Formula  System  Method  Remark  d_F-N [Å]  Δz above the uppermost heavy atom of the adsorbate-free surface [Å]
clean monoclinic HfO2(-111) surface  F atom (bonded to N; one of 3 alike) of intact adsorbed NF3, at a coverage of 0.76/nm²  r2SCAN+rVV10  at best metastable, as a reacted form is lower  1.37  2.1